DFT results

Within HSE06 on r2SCAN geometries, an O atom (bonded to 2 In and 1 Ga; 2.88 Å from the defect) at an O vacancy holding one H (charge +1; as H on metal; the missing O was bonded to 1 In and 2 Ga; nearest metals Ga at 1.9 Å, In at 2.2 Å, Ga at 2.3 Å, Ga at 3.1 Å and Ga at 3.7 Å) in amorphous In-Ga oxide (In:Ga = 1:2) (remark: such values missed their lab check; a learned potential made the glass) is found to have a C_Q(¹⁷O) of 6.29 MHz.

Within LAK on r2SCAN geometries, an O atom (bonded to 1 In and 2 Ga; 3.08 Å from the defect) at an O vacancy (charge 0; the missing O was bonded to 2 In, 1 Ga and 1 Zn; nearest metals Zn at 1.6 Å, Ga at 1.7 Å, In at 2.4 Å, In at 2.6 Å and In at 3.5 Å) in amorphous indium gallium zinc oxide with an atomic ratio of In:Ga:Zn = 2:3:1 (remark: such values missed their lab check; a learned potential made the glass) is found to have a C_Q(¹⁷O) of 4.65 MHz.

Within r²SCAN, an O atom (bonded to 2 Ga and 1 Zn; 2.01 Å from the defect) at interstitial H (charge +1; as a hydroxyl; nearest metals Zn at 2.4 Å, Zn at 2.5 Å, Zn at 2.5 Å, Ga at 3.0 Å and Zn at 3.0 Å) in a-Ga-Zn-O (cation ratio Ga:Zn = 1:1) (remark: such values missed their lab check; a learned potential made the glass) is found to have a C_Q(¹⁷O) of -3.56 MHz and a quadrupole asymmetry parameter η of 0.29.

An O atom (bonded to 2 In and 1 Zn; to 1 In and 2 Zn without the defect; 2.77 Å from the defect) at an O vacancy with one H 3.7 Å away (charge -1; as H on metal; the missing O was bonded to 1 In and 2 Zn; the metals nearest to the vacant site are In at 1.7 Å, Zn at 1.8 Å, Zn at 1.9 Å, Zn at 2.5 Å and Zn at 3.2 Å) in reduced-density amorphous InGaZnO$_4$ (ρ = 5.24 g cm⁻³) was studied in LAK on r2SCAN geometries (remark: such values missed their lab check; a learned potential made the glass; metals trap two of the electrons, and in HSE06 such forms are almost never as stable as charge +1), where its C_Q(¹⁷O) equals 5.72 MHz.

Within r²SCAN, an O atom (bonded to 3 In and 1 Zn; 3.96 Å from the defect) at interstitial H (charge -1; as a hydroxyl; nearest metals Zn at 2.2 Å, In at 2.3 Å, In at 2.4 Å, In at 2.6 Å and Zn at 2.7 Å) in a-In-Zn-O (cation ratio In:Zn = 2:1) (remark: such values missed their lab check; a learned potential made the glass; it may ionize in a larger cell; metals trap two of the electrons, and in HSE06 such forms are almost never as stable as charge +1; includes a lasting rearrangement of the glass) is found to have a C_Q(¹⁷O) of 3.30 MHz and a quadrupole asymmetry parameter η of 0.49.

Within HSE06 on r2SCAN geometries, an O atom (bonded to 4 In; 3.77 Å from the defect) (the lower in coupling of 2 such) at an O vacancy with one H 3.3 Å away (charge -1; as H on metal; the missing O was bonded to 2 Ga and 1 Zn; the metals nearest to the vacant site are Ga at 1.6 Å, In at 2.0 Å, Ga at 2.2 Å, Zn at 3.3 Å and In at 3.7 Å) in amorphous In-Ga-Zn oxide (In:Ga:Zn = 10:1:1) (remark: such values missed their lab check; a learned potential made the glass; it may ionize in a larger cell; metals trap two of the electrons, and in HSE06 such forms are almost never as stable as charge +1; includes a lasting rearrangement of the glass) is found to have a C_Q(¹⁷O) of -3.00 MHz.

An O atom (bonded to 1 Ga and 2 Zn; 2.50 Å from the defect) at an O vacancy holding two H (charge 0; as two H on metals; the missing O was bonded to 2 Ga and 2 Zn; nearest metals Ga at 2.2 Å, Ga at 2.4 Å, Zn at 2.5 Å, Zn at 2.6 Å and Ga at 3.6 Å) in a-Ga-Zn-O (cation ratio Ga:Zn = 2:1) was studied in HSE06 on r2SCAN geometries (remark: such values missed their lab check; a learned potential made the glass), where its C_Q(¹⁷O) equals 5.46 MHz.

Within r²SCAN, an O atom (bonded to 2 Ga and 1 Zn; 2.87 Å from the defect) at an O vacancy with one H 2.1 Å away (charge -1; as H on metal; the missing O was bonded to 3 Ga; the metals nearest to the vacant site are Ga at 1.5 Å, Ga at 1.6 Å, Ga at 2.1 Å, Ga at 3.2 Å and Zn at 3.3 Å) in a-Ga-Zn-O (cation ratio Ga:Zn = 5:1) (remark: such values missed their lab check; a learned potential made the glass; metals trap two of the electrons) is found to have a C_Q(¹⁷O) of 5.42 MHz and a quadrupole asymmetry parameter η of 0.81.

Within r²SCAN, an O atom (bonded to 3 In and 1 Zn; 3.96 Å from the defect) at interstitial H (charge +1; as a hydroxyl; nearest metals In at 2.5 Å, Zn at 2.5 Å, Zn at 2.8 Å, In at 2.9 Å and In at 3.0 Å) in amorphous In-Ga-Zn oxide (In:Ga:Zn = 3:2:1) (remark: such values missed their lab check; a learned potential made the glass) is found to have a C_Q(¹⁷O) of -1.48 MHz and a quadrupole asymmetry parameter η of 0.31.

Within LAK on r2SCAN geometries, an O atom (bonded to 2 In and 2 Zn at 2.00 to 2.21 Å) in a-In-Zn-O (cation ratio In:Zn = 1:1) (quenched structure 5, no defects) (remark: such values missed their lab check; a learned potential made the glass) is found to have a C_Q(¹⁷O) of 1.18 MHz.

Within r2SCAN with semicore states, an O atom (bonded to 1 In and 2 Ga at 1.80 to 2.18 Å) (the 3rd highest in coupling of 3 such) in a-In-Ga-O (cation ratio In:Ga = 1:5) (quenched structure 4, no defects) (remark: such values missed their lab check; a learned potential made the glass) is found to have a C_Q(¹⁷O) of 4.83 MHz.

An O atom (bonded to 1 In, 2 Ga and 1 Zn; 3.16 Å from the defect) at an O vacancy holding one H (charge +1; as H on metal; the missing O was bonded to 1 In and 2 Ga; nearest metals Ga at 1.8 Å, Ga at 1.9 Å, In at 2.4 Å, Ga at 3.2 Å and Ga at 3.5 Å) in amorphous indium gallium zinc oxide with an atomic ratio of In:Ga:Zn = 1:4:1 was studied in LAK on r2SCAN geometries (remark: such values missed their lab check; a learned potential made the glass), where its C_Q(¹⁷O) equals -4.49 MHz.

Within LAK on r2SCAN geometries, an O atom (bonded to 2 In and 1 Ga; 3.50 Å from the defect) at an O vacancy holding two H (charge 0; as two H on metals; the missing O was bonded to 4 In; nearest metals In at 2.2 Å, In at 2.2 Å, In at 2.3 Å, In at 2.4 Å and Ga at 3.7 Å) in amorphous In-Ga oxide (In:Ga = 2:1) (remark: such values missed their lab check; a learned potential made the glass) is found to have a C_Q(¹⁷O) of 5.20 MHz.

Within HSE06 on r2SCAN geometries, an O atom (bonded to 2 In and 1 Zn; 1.87 Å from the defect) at interstitial H (charge -1; as a hydroxyl; nearest metals Zn at 2.3 Å, Zn at 2.6 Å, In at 2.7 Å, In at 2.9 Å and In at 2.9 Å) in amorphous In-Ga-Zn oxide (In:Ga:Zn = 5:1:6) (remark: such values missed their lab check; a learned potential made the glass; it may ionize in a larger cell; metals trap two of the electrons, and in HSE06 such forms are almost never as stable as charge +1; includes a lasting rearrangement of the glass) is found to have a C_Q(¹⁷O) of 4.25 MHz.

Within r²SCAN, an O atom (bonded to 3 In and 1 Ga; 3.44 Å from the defect) at interstitial H (charge -1; as a hydroxyl; nearest metals Ga at 2.4 Å, In at 2.5 Å, In at 2.6 Å, Ga at 3.1 Å and In at 3.2 Å) in a-In-Ga-O (cation ratio In:Ga = 1:1) (remark: such values missed their lab check; a learned potential made the glass; metals trap two of the electrons, and in HSE06 such forms are almost never as stable as charge +1; includes a lasting rearrangement of the glass) is found to have a C_Q(¹⁷O) of -2.23 MHz and a quadrupole asymmetry parameter η of 0.43.

Within LAK on r2SCAN geometries, an O atom (neighbours Zn at 1.90 Å (which has 4 O), Zn at 1.91 Å (3 O), Zn at 1.94 Å (4 O), Zn at 2.07 Å (4 O); 3.23 Å from the defect) at an O vacancy holding two H (charge 0; as two H on metals; the missing O was bonded to 1 Ga and 3 Zn; nearest metals Ga at 1.8 Å, Zn at 2.0 Å, Zn at 2.7 Å, Zn at 2.8 Å and Zn at 3.1 Å) in a-Ga-Zn-O (cation ratio Ga:Zn = 1:5) (remark: such values missed their lab check; a learned potential made the glass) is found to have a C_Q(¹⁷O) of -1.22 MHz and a quadrupole asymmetry parameter η of 0.56.